| crystal | space group | system | method | remark | result |
|---|---|---|---|---|---|
| otherwise H-covered 4H-SiC(000-1) with bilayer steps | - | reaction SiHCl3(g) → SiCl3* + H* (dissociative adsorption) at two neighbouring atoms of a step's edge (bare Si and bare Si), 2.62 nm² cell | rev-vdW-DF2//r²SCAN+rVV10 | not checked against measurements; a structure isn't fully relaxed; its electronic state is in doubt | pre-reaction adsorption energy, negative when bound -0.43 eV; E_rxn (product vs. separated reactants) -3.09 eV |
| amorphous In-Ga oxide (In:Ga = 1:1) | - | O atom (bonded to 3 In and 1 Ga; 3.93 Å from the defect) at an O vacancy holding one H (charge -1; as H on metal; the missing O was bonded to 1 In and 2 Ga; nearest metals Ga at 1.9 Å, Ga at 2.0 Å, In at 2.2 Å, In at 3.1 Å and Ga at 3.2 Å) | r2SCAN | such values missed their lab check; a learned potential made the glass; it may ionize in a larger cell; metals trap two of the electrons, and in HSE06 such forms are almost never as stable as charge +1 | ¹⁷O quadrupolar coupling constant C_Q -2.59 MHz; quadrupole asymmetry parameter η 0.21 |
| clean Mo(110) | - | surface Mo atom (bonded to 10 Mo, and to C of the adsorbate; level with the adsorbate-free surface's top heavy atom; one of 2 alike) beside intact adsorbed pyridine, coverage = 0.89/nm2 | RPBE ΔSCF on r²SCAN+rVV10 geometries | its lab check passed, but had no case like this | Mo 3d5/2 binding energy (referenced to the Fermi level, calibrated to one measured line) 227.67 eV; Mo 3d5/2 CLS relative to the substrate component -0.23 eV |
| molecular O2 trapped interstitially in an amorphous In/Ga/Zn oxide, In:Ga:Zn = 5:1:3 | - | mean across sites adjacent to voids | HSE06 (relaxed in HSE06) | a learned potential made the glass; not checked against measurements, and a related check on crystals missed | (0/−) acceptor level below the conduction band 0.52 eV; (−/2−) double acceptor level below the conduction band 0.16 eV |
| a single Cu adatom on Cu(100) with Ge in a quarter of its top layer | - | - | r²SCAN+rVV10 | this method missed its lab check on metal adatoms; the added element's arrangement is assumed | adsorption energy relative to the free atom (negative = bound) -3.185 eV |
| Si-doped polar orthorhombic HfO2 (Pca2₁) with Si on 6.25% of cation sites | - | (001) film with ε_xx = ε_yy = 0% in the film plane, one Hf30Si2O64 SQS supercell, homogeneous reversal via space group Pbcm, O atoms traversing the cation planes | r²SCAN+rVV10 | - | saddle-point volume per cation site 32.61 Å^3; calculated E_g (at the transition state) 4.7 eV |
| β-Ga2O3 | C2/m | Se on O's site, charge 0, on the O site with 3 Ga at 1.84 to 1.94 Å, atom: O with 4 Ga at 1.89 to 2.11 Å, 2.9 Å from the defect | r2SCAN | - | QTAIM atomic charge of O in the ground state -1.31 e; change in O Bader charge relative to the perfect crystal 0.00 e |
| amorphous SiO2 surface with an OH density of 4.1 nm⁻² | - | reaction O-H* + SiMe3(NHSiMe3) → O-SiMe3* + SiMe3(NH2) (SiMe3(NHSiMe3) = hexamethyldisilazane), 1.45 nm² supercell, gas pressure 10 Pa | transition-state theory on HSE06-D3(BJ)//r²SCAN+rVV10 | r2SCAN+rVV10 missed its lab check on sticking probabilities; one patch of a glass that a learned potential made; the reference surface relaxed to a lower form; the slab has a lower form | Arrhenius activation energy of the reaction from the adsorbed state at 250 °C 0.69 eV; log10 k_fwd (k_fwd in s⁻¹, adsorbed reactant) at 250 °C 4.8; base-10 logarithm of the reverse rate coefficient in s⁻¹ at 250 °C 3.0; decadic logarithm of the reaction probability per incident molecule at 250 °C -2.6 |
| CCCCC on the γ-TiAl(110) surface terminated by Al | - | - | optB88-vdW//rev-vdW-DF2 | the same calculation in rev-vdW-DF2 missed its lab check | energy of formation from CH4(g) and H2(g) 6.29 eV |
| single gas-phase pair of neutral Ar and Ba atoms | - | lowest state found, referenced to the free atoms | scalar-relativistic Hartree-Fock | not checked against measurements | interaction energy at a separation of 1.2 Å 98.21 eV; interaction energy at a separation of 1.3 Å 70.87 eV; interaction energy at a separation of 1.4 Å 51.68 eV; interaction energy at a separation of 1.5 Å 37.87 eV; interaction energy at a separation of 1.6 Å 27.74 eV; interaction energy at a separation of 1.8 Å 15.05 eV |
| single gas-phase pair of neutral Rb and Hf atoms | - | lowest state found, referenced to the free atoms | scalar-relativistic PBE0 | not checked against measurements | interaction energy at a separation of 0.35 Å 9060.4 eV; interaction energy at a separation of 0.4 Å 6191.8 eV; interaction energy at a separation of 0.45 Å 4367.7 eV; interaction energy at a separation of 0.5 Å 3133.2 eV; interaction energy at a separation of 0.6 Å 1639.5 eV; interaction energy at a separation of 0.7 Å 921.6 eV |
| cubic Al (aluminum) | Fm-3m, No. 225 | Cu_Al, supercell with 108 lattice sites | r2SCAN | - | Bader charge on Cu -0.82 e; nearest Cu–Al separation 2.78 Å; offset Δr(Cu) from the lattice site 0.00 Å; coordination number of Cu 12; relaxation volume -6.3 Å^3; one-third of the trace of the elastic dipole tensor -3.7 eV |